Crystal; Space group; Functional; Result
monoclinic C8H9NS; P21/c, no. 14; r²SCAN+rVV10; "principal component of the electric field gradient at the nitrogen site -5.28 ×10²¹ V/m²; η_Q(N) 0.31; magnitude of e²qQ/h at the N site 2.61 MHz; highest nuclear quadrupole resonance frequency of nitrogen 2.16 MHz; principal component of the electric field gradient at the sulfur site 18.1 ×10²¹ V/m²; η_Q(S) 0.97"
triclinic Ti2RbCl8; P-1, no. 2; r²SCAN+U+rVV10; "principal component of the electric field gradient at the rubidium site -1.52 ×10²¹ V/m²; η_Q(Rb) 0.09; magnitude of e²qQ/h at the Rb site 4.90 MHz; highest nuclear quadrupole resonance frequency of rubidium 2.45 MHz; principal component of the electric field gradient at the titanium site 3.65 ×10²¹ V/m²; η_Q(Ti) 0.63"
orthorhombic Rh5Sc6; Immm, no. 71; r²SCAN; "unscreened free-carrier plasma energy ħω_p 3.71 eV; minimum principal-axis bare plasma energy ħω_p,min 3.43 eV; energy of the lowest-lying plasmon 11.15 eV; plasmonic FOM (−Re ε/Im ε) at 633 nm 0.33; solar energy absorption of an opaque layer 43 %; visible light transmittance of a 10 nm film 41 %"
monoclinic C10H12N4O3; P21, no. 4; r²SCAN+rVV10; "electron effective mass at 18° from the c axis 3.3 m_e; m_e* (18° from a*) 7.9 m_e"
orthorhombic Ga3InPt2; Pmc21, no. 26; r²SCAN; "Pt 5d PDOS per atom integrated over occupied states 8.9; platinum 5d band centre (filled states only, Fermi level at zero) -4.10 eV; In 5s PDOS per atom integrated over occupied states 1.1; indium 5s band centre (filled states only, Fermi level at zero) -6.02 eV; In 5p PDOS per atom integrated over occupied states 1.9; indium 5p band centre (filled states only, Fermi level at zero) -4.46 eV"
monoclinic VRbP2S7; C2, no. 5; r²SCAN+rVV10; "antiferromagnetic-to-paramagnetic transition temperature 6.7 K; T_MFA 12 K; Weiss temperature -14 K; width of the magnon spectrum 3.7 meV; fastest spin-wave speed 2.4 km/s; lowest spin-wave speed c_min 0.80 km/s"
RbK2BiSe3; P213; r²SCAN+rVV10; "G 9.5 GPa; elastic modulus 24.0 GPa; negative ratio of transverse to axial strain 0.26; crystallographic density D_x 4.27 g/cm^3; bulk modulus under hydrostatic loading 16.8 GPa; universal anisotropy index (5G_V/G_R + K_V/K_R − 6) 0.29"
La2Pd4Au2Ge; I4/mmm; r²SCAN; "absorption cross section per unit volume of a small sphere in water from 400 to 700 nm 21 μm²/μm³; absorption cross section per unit volume of a small sphere in water from 700 to 1350 nm 5.4 μm²/μm³"